formula & space group & case & functional & remark & result \\
\hline
BeCdZn2S4 & R3m, rhombohedral & N atom occupying a S lattice site (next to 1 Be and 3 Zn), 1 out of 16 & r2SCAN+rVV10 & doubtful & net spin magnetic moment per cell 0.199 μ_B; highest spin magnetic moment among all atomic sites 0.026 μ_B \\
HfPdGe & Pnma, orthorhombic & - & PET-OMat-S+D3(BJ) (machine-learned potential) & - & volume 16 Å3/atom \\